First-principles data

Formula & Space group & System & Method & Remark & Result \\
\hline
wurtzite Al0.67Sc0.33N with La on 8.33% of the cation sites & - & (0001) film at -3% biaxial strain, one quasi-random Al28Sc16La4N48 cell & r²SCAN+rVV10 & this method missed its lab check & kt2 (electromechanical coupling) 8.5 % \\
silanol-terminated SiO2 (α-cristobalite, (101) face) with 4.9 single ≡Si–OH sites per nm² & - & F atom (bonded to Al) of intact adsorbed AlF3, coverage = 0.61/nm2 & HSE06 ΔSCF on r²SCAN+rVV10 geometries & not checked against measurements & F 1s XPS chemical shift referenced to the F atom bonded to Al in the free AlF3 molecule -2.04 eV \\
Si(100)-(2×1):H with one H per dimer atom & - & reaction Si-H* + Ru(EtCp)2 → Si-Ru(EtCp)* + EtCpH (Ru(EtCp)2 = bis(ethylcyclopentadienyl)ruthenium) at a full inhibitor layer of butylphosphonic acid (bound by BuPO3H2 + H* → PC4H10O3* + H2; 5.1 per nm²), less one molecule per cell,, lateral cell area: 1.18 nm² & r²SCAN+rVV10 & not checked against measurements; a structure isn't fully relaxed; a surface atom is drawn up, over an unknown barrier; from a constrained structure, not a true saddle; its electronic state is in doubt; other bonds change too & ΔE‡ relative to the separated reactants 6.10 eV; activation energy Ea referenced to the adsorbed state 6.86 eV \\
surface reaction POF3_ads → PF2O_ads + F_ads on single-crystal Mo(110) & - & - & harmonic transition-state theory on r²SCAN+rVV10//rev-vdW-DF2 & the same calculation in rev-vdW-DF2 missed its lab check on barriers & log10 kf(200 °C) in s⁻¹ 12.5; log10 kf(300 °C) in s⁻¹ 12.5; log10 kf(400 °C) in s⁻¹ 12.6; 300 °C reverse rate constant per site at unit coverages, log10(k/s⁻¹) -1.0; log10 of the reactive sticking coefficient at 300 °C 0.0 \\
layered hexagonal (held flat) ZnO & - & stress-free & GGA-PBEsol & not checked against measurements & ΔE relative to wurtzite 121.7 meV per formula unit \\
the reaction Ir(cod)Cp(g) + 1/4 CH3OH(g) → Ir(s) + cod(g) + CpH(g) + 1/4 CO(g) & - & cod: 1,5-cyclooctadiene & CCSD(T) with measured sublimation enthalpies & - & ΔHr at 298 K 0.64 eV \\
monoclinic HfO2 & P21/c & Y on Hf's site, charge 0, spin 1/2, about C1 symmetry, nucleus: Hf with 7 O at 2.05 to 2.25 Å, 3.52 Å from the atom with the most spin & DD-PBE0 on HSE06 geometries & a lower, rearranged state exists & atomic spin population (Voronoi partitioning) -0.002 electrons \\
the gas-phase dissociative electron attachment e⁻ + Zn(OH)(acac) → Zn(OH)⁻ + acac & - & acac: acetylacetonato & r²SCAN-D4//ωB97X-D3(BJ) & not checked against measurements & 0 K thermochemical threshold energy 2.54 eV \\